DFT results

Within r²SCAN+rVV10, SnMe(NMe2)3 adsorbed on α-cristobalite SiO2(101) with 4.9 single silanols per nm² (adsorbed without dissociation, 0.61/nm²) is found to have a shortest O-H···N hydrogen bond length, from surface H to acceptor N of 1.64 Å, a largest Δd(Sn-N) on adsorption of 0.033 Å, a largest Δd(C-N) on adsorption of 0.021 Å and a largest Δd(Sn-C) on adsorption of 0.012 Å.